| compound | case | functional | remark | result |
|---|---|---|---|---|
| a free-standing (100) film of 6 cation layers cut from antipolar orthorhombic (Pbca) HfO2 | indexed on a 10.0 × 5.2 × 5.0 Å cell, with 1 NH3 taken up on each face per 26 Å² cell | r²SCAN+rVV10 | not checked against measurements; the bare film is only metastable | adsorption energy per NH3 relative to the bare film (negative if favorable) -1.769 eV |
| free-standing (001) slab of polar orthorhombic (Pca21) Hf0.5Zr0.5O2 with 6 cation layers | P ∥ c, alt. Hf/Zr planes, F⁻ ads. on (+) face, H⁺ ads. on (−) face, 1 each per 26 Å² | LDA on r²SCAN+rVV10 geometries | not checked against measurements; rough, as the bare film leaves this phase | HF adsorption energy per pair of charges placed on the faces, relative to the clean slab (negative if exothermic) -1.579 eV |
| free-standing (101) slab of polar orthorhombic (Pca21) ZrO2 with 8 cation layers | biaxially strained by -1.5%, positive and negative faces capped with OH⁻ and H⁺ respectively, 1 of each per 36 Å² cell, polar axis [001] | PBEsol on r²SCAN+rVV10 geometries | not checked against measurements; the bare film is only metastable | H2O adsorption energy per pair of charges placed on the faces, relative to the clean slab (negative if exothermic) -3.278 eV |